Crystal, Symmetry, Case, Functional, Shortest nitrogen-copper distance [Å]
cubic copper, No. 225, "Cl-N pair (Cl on Cu's site and interstitial N), 108-site supercell, 3.25 Å apart, sharing no host neighbours, N beside 6 Cu", r²SCAN, 1.90